W3Cr (Fm-3m) by revTPSS => calculated band-gap energy 0.0 eV
ZnGaPO (Pca21) by PBEsol => calculated band-gap energy 0.9 eV
AgCuAl4 (R-3m), on the lattice of RuCuAl4 by HSE12 => calculated band-gap energy 0.0 eV
In₄NPAs₂ (P-4m2) by PBE0-1/3 (remark: doubtful: the run may have ended in a false, metastable or unconverged electronic or spin state) => calculated band-gap energy 0.7 eV